Calculated properties

Formula & Symmetry & Case & Theory & Remark & Result \\
\hline
non-crystalline Ga-Zn oxide of metal composition Ga:Zn = 1:2 & - & O atom (bonded to 1 Ga and 3 Zn; 3.12 Å from the defect) at an O vacancy (charge 0; the missing O was bonded to 4 Zn; nearest metals Zn at 1.4 Å, Zn at 1.4 Å, Zn at 1.7 Å, Zn at 3.1 Å and Zn at 3.4 Å) & r²SCAN & such values missed their lab check; a learned potential made the glass & ¹⁷O NMR quadrupolar coupling parameter C_Q -2.13 MHz; electric field gradient asymmetry parameter 0.56 \\
diamond cubic Si & Fd-3m & Zn–Co complex ($\mathrm{Zn_{Si}}$–$\mathrm{Co_{i}}$), net spin moment: 0 μB for charge +1, 1 μB for charge 0 & HSE06 & may be a broken-symmetry spin state; the spin is unsure & ΔQ (+1/0) 1.47 amu^½ Å; maximum atomic displacement between charge states +1 and 0 0.11 Å \\
the reactant complex of the gas-phase protolysis TiCp(OH)Cl2 + H2O → TiCp(OH)2Cl + HCl & - & singlet & PBE0-D3(BJ)//ωB97X-D3(BJ) & not checked against measurements & relative enthalpy ΔH at 298 K (isolated reactants taken as zero) -34.9 kJ mol⁻¹ \\
silicon-rich a-SiN:H ([H] = 13 at.%, cell composition Si$_{52}$N$_{56}$H$_{16}$) & - & reaction Si-H + H2 → Si-H + H2 of one molecule with one Si-H bond, at one 1.49 Å bond picked for a low transition state, with the attacked Si bonded to 1 H, 2 N and 1 Si, and the leaving H to 1 Si & transition-state theory on r2SCAN+rVV10 & not checked against measurements; the glass is a bond-switching model; other bonds change too; no tunnelling or back reaction & lg A at 25 °C (prefactor A in s⁻¹, incl. ZPVE contribution) 10.2; decadic logarithm of the rate coefficient in s⁻¹ for a molecule in the site neighbouring the bond at 400 °C -4.2; log10 of the number of reactions per bond per second at 400 °C when equilibrated with the gas at 1 bar -7.3; lg A at 400 °C (prefactor A in s⁻¹, incl. ZPVE contribution) 10.1; decadic logarithm of the rate coefficient in s⁻¹ for a molecule in the site neighbouring the bond at 900 °C 1.7; log10 of the number of reactions per bond per second at 900 °C when equilibrated with the gas at 1 bar -1.4 \\
substitution step from [SiO(OH)$_3$]⁻ to [SiO(C$_6$H$_5$O)(OH)$_2$]⁻ in water (C$_6$H$_6$O consumed, H$_2$O released) & - & ligand, in any protonation state: phenolate & PBE0-D3(BJ)/SMD//B3LYP-D4 with no outer waters & not checked against measurements, and ωB97M-V/SMD's mean absolute error on binding constants is 9.3 log units & decadic logarithm of K$_{eq}$ at 25 °C -2.8 \\
non-crystalline Ga-Zn oxide of metal composition Ga:Zn = 1:5 & - & O atom (bonded to 1 Ga and 3 Zn; 2.86 Å from the defect) at an O vacancy holding one H (charge +1; as H on metal; the missing O was bonded to 1 Ga and 2 Zn; nearest metals Zn at 1.7 Å, Zn at 1.9 Å, Ga at 2.4 Å, Zn at 2.8 Å and Zn at 2.8 Å) & r²SCAN & such values missed their lab check; a learned potential made the glass & ¹⁷O NMR quadrupolar coupling parameter C_Q -3.22 MHz; electric field gradient asymmetry parameter 0.86 \\
an extra B atom in amorphous WSi2 & - & mean over cells, without zero-point energy & RPBE on rescaled r2SCAN geometries & not checked against measurements; a site's energy may be too low, if the glass itself settled; the glass itself settled at a site, which makes this unsure; a most stable site has a host atom moved to another place, and a lower one may have been missed; for H in metallic glasses such barriers are mostly above the measured ones; a learned potential made the glass & energy barrier to diffusion E$_{diff}$ 1.81 eV \\
monoclinic ZrO2 & P21/c & Ge on Zr's site next to Ti on Zr's site, in its lowest form at each charge & r²SCAN & the pair may not be bound; the supercell may bias an open shell's anisotropy; not checked against measurements & gradient of formation energy against tensile biaxial strain, (001) plane, charge -3, p-type limit (E$_F$ at VBM) -148 meV/%; dE^f/dε under [100] uniaxial tension, charge state -3, E$_F$ = E$_V$ -176 meV/% \\
wurtzite BeO & - & K dopant on a Be site & DD-RSH-CAM & a lower state may be missing; this method missed its lab check on levels & zero-phonon line for electron capture in charge state 0 8.51 eV; reorganization energy for electron capture by the q = 0 defect 1.60 eV; mean phonon energy E$_{ph}$ for capture of an electron by the 0 charge state 102 meV; lower bound on the electron–phonon coupling strength (Huang–Rhys S) for electron capture at defect charge 0 15.8; classical NMP barrier (e⁻ capture, initial charge state 0) 7.44 eV; E$_{em}$ (radiative e⁻ capture, initial charge 0) 6.91 eV \\
HfO$_2$(-111) (monoclinic, hydroxylated, 2.3 terminal OH nm⁻² + 2.3 bridging OH nm⁻²) & - & surface O atom (bonded to Hf, and to Al of the adsorbate; 0.1 Å above the adsorbate-free surface's top heavy atom) beside the adsorbed product of the step O-H* + O-AlMe(OiPr)* → (O)2Al(OiPr)* + CH4 (earlier: AlMe2(OiPr) monomer binds at O-H and loses Me as CH4), 0.76 nm⁻² coverage & r2SCAN+rVV10 & the product may have lower forms & O–Hf bond length 2.01 Å; length of the O-Al bond to the adsorbed species 1.69 Å \\
SiH$_3$N(CH$_3$)$_2$* dissociation to N(CH$_3$)$_2$* and SiH$_3$* on the Si-terminated NbSi$_2$(10-12) surface at a precoverage of 6.5 Br nm⁻² & - & surface cell area 1.53 nm² & RPBE//rev-vdW-DF2 & the surface itself rearranges; the reactant is unbound in this method, so this means little & E$_{TS}$ − E$_{IS}$, with the adsorbed reactant as initial state 2.92 eV \\
gaseous AlMe3(PMe3) & - & name: trimethyl(trimethylphosphine)aluminium & binary-encounter-Bethe (BEB) theory on G0W0 levels//ωB97X-D3(BJ) & not checked against measurements & k$_{iz}$ (Maxwellian, T$_e$ = 2 eV) 8.7e-16 m³/s; k$_{iz}$ (Maxwellian, T$_e$ = 3 eV) 6.6e-15 m³/s; k$_{iz}$ (Maxwellian, T$_e$ = 5 eV) 4.1e-14 m³/s; k$_{iz}$ (Maxwellian, T$_e$ = 10 eV) 2e-13 m³/s \\
alpha-quartz SiO2 & P3221 & Sn on Si's site next to interstitial Na, charge 0, spin 1/2, about C1 symmetry, nucleus: O with 1 Si at 1.60 Å, 1 Sn at 2.05 Å and 1 Na at 2.42 Å, 2.05 Å from the atom with the most spin & r2SCAN on HSE06 geometries & in a test radical the isotropic part was over 25% off the all-electron value & isotropic ¹⁷O HFCC -101 MHz; anisotropic ¹⁷O hyperfine coupling constant b (A∥ = a + 2b) -27.8 MHz \\
amorphous In-Ga oxide (In:Ga = 1:1) & - & Ga atom (bonded to 4 O at 1.80 to 1.92 Å), defect-free, quenched sample 6 & r²SCAN & such values missed their lab check; a learned potential made the glass; the sign means little, as η is near 1 & ⁷¹Ga quadrupolar coupling constant C_Q -26.1 MHz; electric field gradient asymmetry parameter 0.93 \\
reaction Mo(acac)3* → Mo(CH$_3$C(O)CC(CH$_3$)O)(acac)2* + H* on Mo(110) predosed with 1.1 acac per nm² & - & 1.75 nm² cell, acac: acetylacetonate & harmonic transition-state theory on rev-vdW-DF2 & this method missed its lab check on clean surfaces' barriers; the layer rearranges into a higher form than its reference, and a lower one may exist; the search may have missed a lower arrangement of the layer; may be too fast, as any rise to the separated fragments isn't counted & log10(k$_1$/s⁻¹), forward step, T = 200 °C 10.8; log10(k$_1$/s⁻¹), forward step, T = 300 °C 11.3; log10(k$_1$/s⁻¹), forward step, T = 400 °C 11.7; base-10 logarithm of the reaction probability per incident gas molecule at 300 °C, if not blocked by the layer 0.0 \\
RuTi & Pm-3m & vacancy-mediated migration of Ta, Ta substituting for Ru together with an Ru vacancy as the initial state, whose lowest-energy solute-vacancy complex places Ta on an Ti site & RPBE on r2SCAN geometries & the same calculation in r2SCAN missed its lab check; an upper bound & diffusion activation energy at constant vacancy concentration 3.89 eV \\
the aqueous cleavage of the Si-H bond of SiH2(SiH3)-H (a cluster model of silicon) by acid hydrolysis with H3O⁺ & - & 3 further explicit waters, etchant at 1 mol/L, direct path with no adduct & LC-ωPBE-D3(BJ)/SMD//B3LYP-D4 & this method missed its lab check; probably too high, as the hydronium must stay beside the bond & free energy of activation ΔG$_{act}$ (25 °C, max. rise from reactants or any prior minimum) 135.1 kJ mol⁻¹; log10(k$_{Eyring}$/s⁻¹) per bond at 25 °C with 1 mol/L etchant -10.9 \\
Cu6Sn5 & C2/c & η′-phase structure, axes b < c < a, β = 98°, in shear on (100) along [010], other stresses relaxed & r²SCAN & - & length of the most stretched Cu–Sn bond at 0% shear strain 2.806 Å; length of the most stretched Cu–Sn bond at 1.4% shear strain 2.822 Å; length of the most stretched Cu–Sn bond at 3.5% shear strain 2.850 Å; length of the most stretched Cu–Sn bond at 7% shear strain 2.902 Å; length of the most stretched Cu–Sn bond at 10.5% shear strain 2.965 Å; length of the most stretched Cu–Sn bond at 14% shear strain 3.039 Å \\
monoclinic (P21/c) Hf0.5Zr0.5O2 with Ca on 3.12% of the cation sites and Ta on 6.25% of the cation sites & - & stress-free, one quasi-random Zr15Hf14Ta2CaO64 cell & r²SCAN & not checked against measurements & smallest of the three pseudocubic lattice parameters 5.130 Å; intermediate pseudocubic lattice parameter 5.203 Å; pseudocubic long-axis length 5.310 Å \\
one vanadium atom on an unsupported 1T-phase SnS$_2$ monolayer with one sulfur vacancy on the upper side & - & - & RPBE on r2SCAN+rVV10 geometries & the same calculation in r2SCAN+rVV10 missed its lab check; a lower state that displaces an atom of the sheet isn't counted & E$_b$ at the lowest-energy site, relative to the free atom (positive = bound) 6.12 eV; most favorable site energy, adatom on the perfect sheet as reference -1.79 eV \\
reaction Al(CH3)2Cl* → Al(CH3)Cl* + CH3* on Al/Ni-terminated NiAl(110) precovered with 3.0 (EtCp) per nm² & - & surface cell area 1.64 nm² & harmonic transition-state theory on RPBE//rev-vdW-DF2 & it may split as it lands; may be too fast, as any rise to the separated fragments isn't counted; the reactant is unbound in this method, so this means little & log10(k$_1$/s⁻¹), forward step, T = 200 °C -2.7; log10(k$_1$/s⁻¹), forward step, T = 300 °C -0.2; log10(k$_1$/s⁻¹), forward step, T = 400 °C 1.6 \\
reaction SiHCl3* → SiCl3* + H* on Si-terminated C54-TiSi2(111) precovered with 3.9 (Cp) per nm² & - & surface cell area 1.82 nm² & harmonic transition-state theory on RPBE//rev-vdW-DF2 & the layer has a lower arrangement that the search missed; DFT didn't follow the whole path; the saddle is mainly another motion than the bond's breaking; may be too fast, as any rise to the separated fragments isn't counted; the reactant is unbound in this method, so this means little & log10(k$_1$/s⁻¹), forward step, T = 200 °C -11.5; log10(k$_1$/s⁻¹), forward step, T = 300 °C -7.4; log10(k$_1$/s⁻¹), forward step, T = 400 °C -4.6 \\
one Cl atom on free-standing monolayer 1H-MoS2 with two S vacancies, one in each face and as close as they can be & - & at the transition state for passing through & RPBE-D3(0) on r2SCAN+rVV10 geometries & bonds of the sheet break open & net spin magnetisation 1 μ_B; largest absolute site moment pointing against the main moment, in its PAW sphere 0.40 μ_B; magnitude of the largest atomic moment in its PAW sphere 0.59 μ_B \\
amorphous Ga-Zn oxide (Ga:Zn = 5:1) & - & O atom (bonded to 4 Ga; to 3 Ga without the defect; 2.53 Å from the defect) at an O vacancy holding two H (charge 0; as two H on metals; the missing O was bonded to 3 Ga; nearest metals Ga at 1.8 Å, Ga at 2.1 Å, Ga at 2.2 Å, Ga at 3.1 Å and Zn at 3.4 Å) & r²SCAN & such values missed their lab check; a learned potential made the glass; the sign means little, as η is near 1 & ¹⁷O NMR quadrupolar coupling parameter C_Q -1.61 MHz; electric field gradient asymmetry parameter 0.93 \\
Al(C$_3$H$_2$O$_4$)$_3$³⁻ ion in water solution & - & octahedral, singlet, ligand bound by 6 carboxyl O; ligand, in any protonation state: malonate & B3LYP-D4/C-PCM with 12 explicit outer waters & - & mean Al–O_carboxyl distance 1.891 Å; number of H-bonds donated by the solute to the outer waters 0.00; number of hydrogen bonds donated to the solute by outer-shell water molecules 11 \\
SiH$_3$CH$_3$ on Ni/Si-terminated NiSi(111) + 1.9 Me-amd/nm² precoverage & - & 1.54 nm² cell, Me-amd: N,N'-dimethylacetamidinate & rev-vdW-DF2 & - & net Bader charge of the adsorbate -0.04 e; adsorption-induced work function change 0.17 eV; highest harmonic vibrational frequency of the adsorbate 3009 cm-1 \\
Ir & Fm-3m & randomly placed Ta atoms on Ir sites, 12.0 per 100 lattice sites, atoms at rest, averaged over directions & r2SCAN + Kubo-Greenwood on PBEsol geometries & spin-orbit coupling, which is left out, would probably raise it & residual resistivity ρ$_0$ 39.1 μΩ-cm; concentration-normalised residual resistivity of the defects 3.3 μΩ cm per % of sites \\
CuInP2S6-type monolayer of CuGaP2S6 in its polar form & - & the polar form is taken with its dipole pointing up, doped by two symmetric gates, carriers at 300 K, atoms held fixed, steps are vacuum above minus below, each extrapolated to the plane midway between the outermost atoms & PBEsol with spin-orbit coupling & not checked against measurements & ΔV at n$_h$ = 10×10¹³ cm⁻² 464.6 mV; ΔV at n$_h$ = 3×10¹³ cm⁻² 452.8 mV; ΔV at n$_h$ = 1×10¹³ cm⁻² 445.7 mV; ΔV (undoped) 439.3 mV; Δφ (1×10¹³ electrons/cm²) 429.3 mV; Δφ (3×10¹³ electrons/cm²) 410.0 mV \\
C & Fd-3m & substitutional Y, charge +2, spin 3/2, about C3v symmetry, nucleus: C with 3 C at 1.48 to 1.51 Å and 1 Y at 2.00 Å, with the most spin, mean of 3 alike & r2SCAN on HSE06 geometries & the ground state is unsure; in a test radical the isotropic part was over 25% off the all-electron value & isotropic ¹³C hyperfine coupling constant 53.0 MHz; ¹³C anisotropic hyperfine parameter b (A∥ = a + 2b) 23.3 MHz \\
MgO & Fm-3m & Li–Na complex ($\mathrm{Li_{Mg}}$–$\mathrm{Na_{Mg}}$), charge 0, spin 1, about C2v symmetry, nucleus: O with 6 Mg at 2.10 to 2.17 Å, 2.73 Å from the atom with the most spin, mean of 2 alike & DD-PBE0 on HSE06 geometries & HSE06, which gave the structure, may spread the hole too far & isotropic ¹⁷O HFCC -8.11 MHz; anisotropic ¹⁷O hyperfine coupling constant b (A∥ = a + 2b) -9.26 MHz; electric quadrupole interaction constant eQV_zz/h of O-17 -2.20 MHz; spin density integrated over the atom's Voronoi cell 0.107 electrons \\
gas-phase ligand-exchange reaction Al(CH$_3$)$_2$Cl + SiCl(CH$_3$)$_3$ → Al(CH$_3$)Cl$_2$ + Si(CH$_3$)$_4$ & - & - & PBE0-D3(BJ)//ωB97X-D3(BJ) & not checked against measurements & ΔH$_{rxn}$ at 298 K -42.0 kJ mol⁻¹ \\
β-Si3N4(0001) with 6.0 NH2 and 6.0 NH per nm² & - & reaction N-H* + N-Ti(NMe2)3* → (N)2Ti(NMe2)2* + HNMe2 (later ligand exchange; following N-H* + Ti(NMe2)4 → N-Ti(NMe2)3* + HNMe2; the grafted Ti is bonded to one NH of the surface), 1.50 nm² cell & r2SCAN+rVV10 & may be largely strain & length of the new titanium–nitrogen bond in the reaction product 2.01 Å \\